Within GGA-PBEsol, rhombohedral Al2AsGa2Sb3 in No. 160 is found to have a volume of 27.4 Å³ per atom.
tetragonal CFeY2Zn in No. 123 (uniaxially strained by +1.2% along [110]) was studied in r²SCAN, where its density of states within about 0.2 eV of the Fermi level equals 0.401 states/eV per atom, its energy relative to the unstrained cell equals 0.918 meV/atom and its uniaxial stress, positive in tension equals 1.379 GPa.
SrGeBr6 in Fm-3m was studied in BEEF-vdW (remark: without LO-TO splitting), where its top optical phonon equals 182 cm⁻¹.
tetragonal CGe4Pb in No. 119 (pressure: 3 GPa) was studied in LDA, where its lowest optical phonon at the zone centre (negative if imaginary) equals 30.08 cm⁻¹.